Computed values

[HSE06] Pt₂GaSi (#11), (001) face, thickness t = 12.5 Å (remark: doubtful: it includes the strain energy of another functional's geometry): E_surf = 1.42 J/m2
[PBEsol] perovskite SrHfS₃, (100) face, thickness t = 14.1 Å: E_surf = 0.65 J/m2
[LDA] Fe (Fm-3m), (001) surface, 3.4 Å film (remark: doubtful: it includes the strain energy of another functional's geometry): E_surf = 3.62 J/m2; vs experiment: Fe (phase not stated): mean surface energy 2.1 J/m² (generally measured just below melting point)
[HSE06] Ni₃Si (#139), (100) face, thickness t = 3.5 Å (remark: doubtful: it includes the strain energy of another functional's geometry): E_surf = 2.02 J/m2
[PBEsol+SOC] NaCl-type PuBi, (110) face, thickness t = 8.9 Å (remark: not the ground state): E_surf = 1.02 J/m2
[PBEsol] Pt₂ZnSi₂ (#12), (110) face, thickness t = 12.4 Å: E_surf = 1.49 J/m2
[optB86b-vdW] CaMgGe (#62), (100) face, thickness t = 18.5 Å (remark: doubtful: it includes the strain energy of another functional's geometry): E_surf = 0.98 J/m2
[PBEsol] Sc4RuPd3 (P4/mmm), (110) surface, 6.8 Å film: E_surf = 1.61 J/m2
[EAM (force field)] WPt2Ni (I4/mmm), (100) surface, 9.5 Å film: E_surf = 2.30 J/m2
[r2SCAN+rVV10] PbSnO3 (R-3), (11-20) surface, 10.9 Å film: E_surf = 0.94 J/m2
[HISS] In₃GaTe₄ (#166), (11-20) face, thickness t = 10.7 Å (remark: doubtful: it includes the strain energy of another functional's geometry): E_surf = 0.21 J/m2
[vdW-DF-C09] La3Ag2Al4 (C2/m), (110) surface, 8.5 Å film (remark: doubtful: it includes the strain energy of another functional's geometry): E_surf = 1.29 J/m2